Simulation summary

DFT-r2SCAN predicts that Gd₂PtAl₆Si₄ (R3̄m) has an abs(m_spin) on Gd (SOC) of 7.06 μ_B and a net spin magnetisation including spin-orbit coupling of 14.46 μB per formula unit.

DFT-r2SCAN predicts that Li₂Hg₂IrO₆ (C2/m) has an abs(m_spin) on Ir (SOC) of 0.16 μ_B and a net spin magnetisation including spin-orbit coupling of 0.49 μB per formula unit.

r2SCAN+U+rVV10 gives Cs₂NiI₄ (P4/mmm) an abs(m_spin) on Ni (SOC) of 1.58 μ_B.

DFT-r2SCAN predicts that Ra2SrPuO6 (P21/c) has an abs(m_spin) on Pu (SOC) of 0.01 μ_B.

DFT-r2SCAN predicts that Ca₂GaIrO₆ (C2/m) has an abs(m_spin) on Ir (SOC) of 0.59 μ_B.

r2SCAN+rVV10 predicts that Li₂CaIrCl₈ (P1̄) has an abs(m_spin) on Ir (SOC) of 0.26 μ_B.

DFT-r2SCAN gives YAlIrO₆ (P3̄1c) an abs(m_spin) on Ir (SOC) of 1.04 μ_B and an abs(m_spin) on O (SOC) of 0.15 μ_B.

DFT-r2SCAN gives K₂IrCl₄F₂ (C2/m) an abs(m_spin) on Ir (SOC) of 0.02 μ_B and a net spin magnetisation including spin-orbit coupling of 0.06 μB per formula unit.

r2SCAN+rVV10 predicts that Cs₂IrI₂Cl₄ (I4/mmm) has an abs(m_spin) on Ir (SOC) of 0.22 μ_B and a net spin magnetisation including spin-orbit coupling of 0.58 μB per formula unit.

DFT-r2SCAN gives Pt₃IrO₈ (P6₃mc) an abs(m_spin) on Ir (SOC) of 0.25 μ_B.

DFT-r2SCAN gives Tl2IrF6 (P-3m1) an abs(m_spin) on Ir (SOC) of 0.06 μ_B.

DFT-r2SCAN predicts that AgMnPtO₆ (C2/c) has an abs(m_spin) on Mn (SOC) of 2.32 μ_B and an abs(m_spin) on Pt (SOC) of 0.12 μ_B.

DFT-r2SCAN predicts that BaGeIrO6 (P312) has an abs(m_spin) on Ir (SOC) of 1.00 μ_B and an abs(m_spin) on O (SOC) of 0.16 μ_B.

r2SCAN+U gives Ca₂MgPuO₆ (P2₁/c) an abs(m_spin) on Pu (SOC) of 0.03 μ_B and a net spin magnetisation including spin-orbit coupling of 0.02 μB per formula unit.

DFT-r2SCAN gives BaIrOsO₆ (Imma) an abs(m_spin) on Ir (SOC) of 0.13 μ_B.

DFT-r2SCAN predicts that BaAg₂IrF₈ (P2/m) has an abs(m_spin) on Ir (SOC) of 0.04 μ_B.

DFT-r2SCAN gives La₂CoIrO₆ (P2₁/c) an abs(m_spin) on Ir (SOC) of 0.26 μ_B and a net spin magnetisation including spin-orbit coupling of 3.10 μB per formula unit.

DFT-r2SCAN predicts that Na₄Pd₃IrO₈ (C2/m) has an abs(m_spin) on Ir (SOC) of 0.18 μ_B and a net spin magnetisation including spin-orbit coupling of 0.42 μB per formula unit.

DFT-r2SCAN predicts that CdIrF₆ (R3̄) has an abs(m_spin) on Ir (SOC) of 0.06 μ_B and a net spin magnetisation including spin-orbit coupling of 0.12 μB per formula unit.

r2SCAN+rVV10 predicts that MgIrCl6 (C2) has an abs(m_spin) on Ir (SOC) of 0.11 μ_B and a net spin magnetisation including spin-orbit coupling of 0.22 μB per formula unit.

DFT-r2SCAN gives LaScIrO₆ (P3̄1c) an abs(m_spin) on Ir (SOC) of 1.09 μ_B and an abs(m_spin) on O (SOC) of 0.16 μ_B.

r2SCAN+U gives Ba3Mn2IrO9 (R-3m) an abs(m_spin) on Ir (SOC) of 0.19 μ_B.

DFT-r2SCAN gives Cs₂IrH₄F₁₀ (P2₁/c) an abs(m_spin) on Ir (SOC) of 0.10 μ_B and a net spin magnetisation including spin-orbit coupling of 0.18 μB per formula unit.

DFT-r2SCAN gives CoAuZn₆ (P1̄) an abs(m_spin) on Co (SOC) of 1.72 μ_B.

r2SCAN+U+rVV10 gives Mo₂SbO₈ (C2/m) an abs(m_spin) on Mo (SOC) of 0.23 μ_B.

r2SCAN+rVV10 gives RbTlOsCl₆ (C2) an abs(m_spin) on Os (SOC) of 1.04 μ_B.

r2SCAN+rVV10 gives Cs₃IrCl₇ (P4/mbm) an abs(m_spin) on Ir (SOC) of 0.13 μ_B.

DFT-r2SCAN predicts that Fr₂AlF₆ (Fm3̄m) has an abs(m_spin) on F (SOC) of 0.14 μ_B.

DFT-r2SCAN gives Sc₆FeIr₅ (Immm) an abs(m_spin) on Fe (SOC) of 2.42 μ_B.

DFT-r2SCAN gives Mg₂CdPuO₆ (R3) an abs(m_spin) on Pu (SOC) of 0.00 μ_B and a net spin magnetisation including spin-orbit coupling of 0.00 μB per formula unit.

DFT-r2SCAN predicts that Ca₂BiIrO₆ (R3̄) has an abs(m_spin) on Ir (SOC) of 0.46 μ_B.

r2SCAN+U+rVV10 predicts that CsKFe2I8 (C2/m) has an abs(m_spin) on Fe (SOC) of 3.81 μ_B.